Computed values

| Compound | System | Method | Remark | Result |
|---|---|---|---|---|
| tetragonal (P42/nmc) ZrO$_{2}$ co-doped with 6.25 at.% Mg and 6.25 at.% W (cation basis) | 0 GPa, Zr$_{28}$Mg$_{2}$W$_{2}$O$_{64}$ quasirandom supercell, single configuration | HSE06 | the same calculation in r2SCAN+rVV10 missed its lab check; the tetragonal cell is distorted, and is tetragonal only on average | mean static relative permittivity at constant strain 46.5; lowest principal low-frequency permittivity at constant strain, electronic plus ionic 19.5; median principal value of the static relative permittivity tensor, constant strain 48.8; maximum principal value of the clamped static dielectric tensor (constant strain) 71.3 |
| Cl transfer to the surface (SiCl$_{4}$* → SiCl$_{3}$* + Cl*) on the Si-terminated Mo$_{3}$Si(110) slab with a preadsorbed O layer of 16.3 atoms nm⁻² | 1.35 nm² surface supercell | rev-vdW-DF2 | this method missed its lab check on clean surfaces' barriers; the barrier may be too high, as the path starts above the reactants' lowest state; the surface itself rearranges; counts from the reactant's rearranged layer; the top may be too high, as its layer is in a higher form than the reactant's; the search may have missed a lower arrangement of the layer; may include a further rebuilding of the surface; the barrier may be too low, as DFT didn't follow the whole path; a lower path may have been missed | transition-state energy referenced to the vapour-phase reactant 1.13 eV |
| As vacancy with added Cl near the Al$_{2}$O$_{3}$/As-terminated In$_{0.5}$Ga$_{0.5}$As(001) interface | d = 1.1 Å into In$_{0.5}$Ga$_{0.5}$As, interface 1: upper As-term. In$_{0.5}$Ga$_{0.5}$As(001)/Al$_{2}$O$_{3}$ | HSE06 | one site in one model; shallow levels aren't counted | stable charge state q for E$_{F}$ anywhere in the In$_{0.5}$Ga$_{0.5}$As band gap 2 e |
| sinoite (disilicon dinitride oxide) | substitutional scandium impurity at the silicon site, spin state with total moment 2 μB for defect charge +1 and 1 μB for defect charge 0 | DD-r2SCAN | - | offset ΔQ of the potential energy curve minima for charge states +1 and 0 1.29 amu^½ Å; max. atomic displacement, +1/0 0.13 Å |
| amorphous In-Ga oxide (In:Ga = 2:1) | Ga atom (neighbours O at 1.81, 1.86, 1.92 and 1.97 Å; nearest metal Ga at 2.85 Å; 3.72 Å from the defect) at an O vacancy (charge +2; the missing O was bonded to 2 In and 1 Ga; nearest metals Ga at 2.0 Å, In at 2.3 Å, In at 2.5 Å, Ga at 2.7 Å and In at 3.0 Å) | r²SCAN | such values missed their lab check; a learned potential made the glass | gallium-71 quadrupolar coupling C_Q -25.7 MHz; EFG asymmetry parameter η 0.79 |
| OH-terminated amorphous InGaZnO$_{4}$ (6.9 OH nm⁻²) | band of the bend of OH bonded to Hf and In (the higher in wavenumber of 2 such; one mode per cell) at the reacting site after the step O-HfCl3* + H2O → O-HfCl2(OH)* + HCl (earlier: HfCl4 binds at O-H and loses Cl as HCl), 1.2 nm² supercell | PBEsol | such values missed their lab check in r2SCAN+rVV10; one small patch, and a learned potential made the glass; other bonds also changed, which the equation doesn't show; the product may have lower forms | harmonic wavenumber 845 cm-1 |
| alpha-cristobalite SiO$_{2}$ (101) surface carrying 4.9 × 10¹⁴ single silanols/cm² | band of the bend of CH bonded to two C and Hf (mixed with the C-C stretch of CH bonded to two C and Hf; the highest in wavenumber of 5 such; 4 modes per cell) at the reacting site after the step O-Hf(C5H5)2Cl* + H2O → O-Hf(C5H5)2(OH)* + HCl (earlier: HfCp2Cl2 binds at O-H and loses Cl as HCl), 1.6 nm² supercell | rev-vdW-DF2 | not checked against measurements; the product may have lower forms | infrared intensity I$_{⊥}$ (per cell, field perpendicular to the surface plane) 2.4 km/mol |
| amorphous mixed oxide of indium, gallium and zinc in the atomic proportions 1:2:1 | O atom (neighbours Ga at 1.81 Å (which has 4 O), Zn at 2.01 Å (4 O), Zn at 2.06 Å (5 O), In at 2.24 Å (7 O)), defect-free, melt-quenched sample 5, broadened by 1 eV, energy scale aligned to the experimental peak of ZnO | LAK with a full core hole on r2SCAN geometries | such values missed their lab check; a learned potential made the glass | leading-edge position of the O K-edge XAS at σ$_{abs}$ = 0.25 Mb 532.19 eV; O K-edge absorption centroid position in the 528–548 eV window 538.79 eV; 1st peak energy in O K-XANES (of 3 peaks) 533.3 eV; energy position of oxygen K-edge XANES peak 2 of 3 535.9 eV; hν at O K-edge XAS peak 3 of 3 539.6 eV |
| vitreous Zr$_{2}$Al$_{2}$O$_{7}$ | reaction Al-O + H2 → Al-H + H-O of one molecule with one Al-O bond, averaged over 3 representative bonds | rev-vdW-DF2 on r2SCAN+rVV10 geometries | the same calculation in r2SCAN+rVV10 missed its lab check on reaction energies; a learned potential made the glass; the search is unsure in glasses with a metal; many such bonds gave no path; at some sites the attacked bond doesn't fully break | overall reaction energy from the free gas molecule and guest-free glass to the product (negative if downhill) 1.39 eV |
| substitutional Mn on Ru sites at the RuAl(110)/3C-SiC(111) interface (Si-terminated SiC) | areal solute density 1/1.64 nm⁻², commensurate 13:20 surface cells, θ = 16.1°, ε(SiC) = 0.8%, -1.3% | RPBE | not checked against measurements; an idealized interface, with no sites tried inside the SiC | solute binding energy at the most stable site relative to a substitutional site in bulk RuAl, negative if bound -0.16 eV |
| interstitial H in amorphous In-Sn-Zn oxide (In:Sn:Zn = 1:1:1) | 18 sampled sites that can trap electrons, Fermi level at the conduction band minimum | r²SCAN | a learned potential made the glass; not checked against measurements | sites stable in the +1 charge state, as a share of all sites 100 % |
| otherwise H-terminated Ge(110) | reaction In(CH3)3(g) → In(CH3)2* + CH3* (dissociative adsorption) at two bonded surface atoms (bare Ge and bare Ge), surface cell area 1.36 nm² | transition-state theory on rev-vdW-DF2//r2SCAN+rVV10 | r2SCAN+rVV10 missed its lab check on barriers | common logarithm of the rate constant in s⁻¹ for the adsorbed reactant to cross the barrier at 300 °C 10.4; common logarithm of the rate constant in s⁻¹ for the adsorbed reactant to cross the barrier at 400 °C 10.6; common logarithm of the rate constant in s⁻¹ for the adsorbed reactant to cross the barrier at 500 °C 10.8 |
| vitreous HfAl$_{2}$O$_{5}$ | reaction Hf-O + HCl → Hf-Cl + H-O of one molecule with one Hf-O bond, one typical site with d(Hf–O) = 2.11 Å, CN(attacked Hf) = 7 O, CN(leaving O) = 2 Al + 1 Hf, angles at O = 100° and 101° to this bond | r2SCAN+rVV10 | this method missed its lab check on reaction energies; a learned potential made the glass; other bonds change too; the search is unsure in glasses with a metal; the molecule falls apart with no barrier; the attacked bond doesn't fully break | overall reaction energy from the free gas molecule and guest-free glass to the product (negative if downhill) 1.79 eV |
| near-interface O vacancy in HfO$_{2}$/GaAs(110) | a-HfO$_{2}$, 4.2 Å from interface 1 = upper GaAs(110) surface in contact with HfO$_{2}$, 4×Hf coordination | HSE06 | one site in one model | net magnetic moment (spin only) in charge state +1 1 μB; shortest distance between Hf atoms on opposite sides of the vacancy, charge state +1 3.43 Å; Hirshfeld spin on the main spin-bearing atom, Hf, q = +1 0.35 μB |
| amorphous Ga-Zn oxide (Ga:Zn = 1:1) | O atom (bonded to 2 Ga and 2 Zn at 1.85 to 2.32 Å), defect-free, quenched sample 8 | r²SCAN | such values missed their lab check; a learned potential made the glass | C_Q(¹⁷O) 4.67 MHz; EFG asymmetry parameter η 0.58 |
| bare MgO (100) substrate | F atom (in F5W; bonded to W; one of 2 alike) of the adsorbed product of the step WF6 → WF5* + F*, adsorption density 0.71 nm⁻² | HSE06 ΔSCF on r2SCAN+rVV10 geometries | not checked against measurements; the product may have lower forms | ΔBE(F 1s) vs. F bonded to W in WF$_{6}$(g) -4.59 eV |
| SiH3SiHSiH3 adsorbed on Si-terminated CoSi2(111) precovered with 2.7 Me-amd per nm² | 1.49 nm² cell, Me-amd: N,N'-dimethylacetamidinate | RPBE//rev-vdW-DF2 | the same calculation in rev-vdW-DF2 missed its lab check on clean surfaces; the layer has a lower arrangement that the search missed | formation energy referenced to gas-phase SiH$_{4}$ and H$_{2}$ 1.72 eV |
| hydroxylated bixbyite In2O3(111), with 3.4 bridging OH per nm² | Si atom (in Cl5Si2; bonded to 3 Cl and Si) of the adsorbed product of the step O-H* + Si2Cl6 → O-Si(SiCl3)Cl2* + HCl (SiCl3 = trichlorosilyl), coverage 0.56 per nm² | r2SCAN+rVV10 | the product may have lower forms | shortest Si-Cl bond distance 2.04 Å; longest Si–Cl bond length 2.13 Å; internuclear distance of the silicon-silicon bond 2.38 Å; Δz above the uppermost heavy atom of the adsorbate-free surface 2.1 Å |
| w-aluminum nitride | substitutional mercury impurity at the aluminum site, charge 0, spin 1/2, about C3v symmetry, nucleus: N with 4 Al at 1.91 to 1.92 Å, 5.25 Å from the atom with the most spin | HSE06 | - | ¹⁴N isotropic hyperfine coupling constant 4.79 MHz; ¹⁴N anisotropic hyperfine constant b (A∥ = a + 2b) 1.42 MHz; ¹⁴N NQCC 0.22 MHz; EFG asymmetry parameter η 0.00; N↑ − N↓ in the atom's Voronoi cell 0.027 electrons; s-orbital spin population in the atom's PAW sphere 0.002 electrons |
| amorphous In-Zn-O with In:Zn = 1:2 | Zn atom (bonded to 5 O; to 4 O without the defect; 3.60 Å from the defect) at an O vacancy holding one H (charge +1; as H on metal; the missing O was bonded to 1 In and 3 Zn; nearest metals Zn at 1.9 Å, Zn at 1.9 Å, In at 2.4 Å, Zn at 2.8 Å and In at 3.0 Å) | LAK on r2SCAN geometries | such values missed their lab check; a learned potential made the glass; includes a lasting rearrangement of the glass | zinc-67 quadrupolar coupling C_Q 17.7 MHz |
| hexagonal molybdenum ditelluride | substitutional strontium impurity at the molybdenum site | DD-RSH-CAM | this charge state isn't settled | nearest-neighbour distance d$_{NN}$ of Sr (neighbour: Te), charge -2 3.00 Å; off-center distance of the Sr dopant, charge state -2 0.05 Å; nearest-neighbour distance d$_{NN}$ of Sr (neighbour: Te), charge -3 2.99 Å; off-center distance of the Sr dopant, charge state -3 0.01 Å |
| a-Al$_{2}$O$_{3}$/a-InGaZnO$_{4}$ stack | O atom (bonded to 1 S at 1.71 Å, 1 Al at 1.84 Å and 1 In at 2.15 Å; bonded to the added S; at the interface) at an O vacancy with added S (charge +2; 0.7 Å into the amorphous InGaZnO4 from the interface) in a stack | PBEsol ΔSCF on HSE06 geometries | atoms' shifts narrowly missed their lab check; one small model of the interface; includes a wider rearrangement of the stack; atoms move off their sites | core-level O 1s binding-energy shift (relative to the mean line inside the atom's own layer without the defect) 1.31 eV; initial-state part of the O 1s shift (relative to the mean line inside the atom's own layer without the defect) 2.26 eV; final-state (screening) part of the O 1s shift (relative to the mean line inside the atom's own layer without the defect) -0.95 eV |
| amorphous mixed oxide of indium, gallium and zinc in the atomic proportions 5:1:6 | O atom (bonded to 3 In and 1 Zn; 2.83 Å from the defect) at interstitial H (charge +1; as a hydroxyl; nearest metals Zn at 2.4 Å, In at 2.5 Å, In at 2.6 Å, In at 2.7 Å and In at 3.0 Å) | r²SCAN | such values missed their lab check; a learned potential made the glass; the structure isn't a minimum in HSE06 | C_Q(¹⁷O) -1.80 MHz; EFG asymmetry parameter η 0.32 |
| amorphous Ga-Zn oxide (Ga:Zn = 2:1) | Ga atom (with a share of the trapped electrons; neighbours O at 1.88, 1.89 and 2.01 Å; nearest metal Zn at 2.39 Å; 3.34 Å from the defect) at interstitial H (charge -1; as a hydroxyl; nearest metals Ga at 2.5 Å, Zn at 2.6 Å, Ga at 2.7 Å, Zn at 2.7 Å and Zn at 2.9 Å) | HSE06 ΔSCF on r2SCAN geometries | not checked against measurements; a learned potential made the glass; metals trap two of the electrons; includes a lasting rearrangement of the glass; without the cell's charged background, about 0.2 eV higher per unit of positive charge | ΔBE(Ga 2p) relative to the Ga mean in the defect-free film -0.92 eV |